Pb8Mg2TeS5Se4 (space group Amm2); SCAN+rVV10 (remark: doubtful: it includes the strain energy of another functional's geometry); formation energy: -0.68 eV per atom
Co2PdNi (space group I-4m2), (100) surface, 3.6 Å film; DFT (r2SCAN); surface energy: 2.10 J/m²